1. Sc2GeTe in R3m, (11-20) surface, 4.0 Å film: PBEsol surface energy 1.08 J m-2
2. HgTl (110) surface in Pm-3m, No. 221, 13.3 Å slab: PBEsol surface energy 0.30 J m-2
3. millerite (NiS) in R3m, (11-20) surface, 18.8 Å film: r2SCAN surface energy 0.67 J m-2
4. TaNbMoMn (110) surface in P4mm, No. 99, 11.0 Å slab: MS0 (remark: doubtful: it includes the strain energy of another functional's geometry) surface energy 2.87 J m-2